At the HSE06 level, InBF4 [F-43m] shows an enthalpy of formation of -2.65 eV atom⁻¹. According to r²SCAN, of the electrons alone, at long wavelengths, Rb2TiMo3O12 [R32] has a refractive index (RI) of 2.173 and a refractive index anisotropy (Δn) of 0.165. According to isotropic Eliashberg theory in PBEsol, MoGaGe [I4mm] has a superconducting T$_c$ within the isotropic approximation to Eliashberg theory of 1.2 K. At the r2SCAN level, NiW$_3$P$_2$ [P2$_1$/m, no. 11] shows an RMS Fermi velocity v$_F$,rms of 2.97 10⁵ m/s. According to r2SCAN, Ga$_2$Bi$_4$Se$_9$ [C2/m, no. 12] has a high-frequency relative permittivity of 10.29. According to r²SCAN+D4, (C$_3$H$_7$N$_6$)$_2$Cl$_2$·H$_2$O [Cmc2$_1$, no. 36] has a calculated density of 1.64 g/cm3 and an energy above the convex hull of competing phases of 20 meV/atom. At the r²SCAN+rVV10 level, MgCa$_3$Si$_2$ [Pmn2$_1$, no. 31] shows a m*$_{DOS}$,e of 0.58 m_0, a m*$_e$ along the lightest axis of 0.19 m_0, a largest principal value of the conduction-band effective mass tensor of 1.09 m_0, a splitting between the lowest and next conduction bands at the conduction band minimum of 0.33 eV, a DOS effective mass m$_d$* for holes of 0.63 m_0 and a smallest principal effective mass of holes of 0.20 m_0. According to r²SCAN+rVV10, IBrCl [C2/m, no. 12] has a mean atomic volume of 35.6 A^3/atom. According to r²SCAN, from the optical spectrum, SrZnN [P4/nmm] has a plasma frequency of the conduction electrons of 3.23 eV. According to r2SCAN, In$_3$Ca [Pm-3m, no. 221] has a calculated density of 6.21 g/cm3, an energy above the convex hull of competing phases of 29 meV/atom, an E$_{coh}$ of 2.74 eV atom⁻¹ and a DOS at the Fermi level of 0.40 per eV per atom. At the r2SCAN level, Ag$_2$KPS$_4$ [I-42m, no. 121] shows a calculated direct band gap of 2.08 eV. According to r²SCAN+rVV10, averaged at 300 K, anti-Ruddlesden–Popper Ba$_4$As$_2$O has a mean hole effective mass m$_h$* of 0.45 m_0. According to PBEsol, LiLuPd2 [Fm-3m] has an enthalpy of formation of -0.68 eV atom⁻¹. At the PBEsol, for the best-conducting or the mean polarisation level, Cd$_3$Pt$_4$Zr$_2$Li$_6$ [I4/mmm, no. 139] (wavelength: 633, thickness: 10) shows a lowest plasmon energy for the electric field along the most conductive direction or averaged over directions of 11.35 eV. At the vdW-DF-cx level, Li(NH3)I [Cmc21] shows a calculated density of 2.56 g/cm3 and an energy above the convex hull of competing phases of -48 meV/atom. According to r2SCAN, CuBa$_2$LiP$_2$ [Pnma, no. 62] has a static ε$_r$ of 21.1.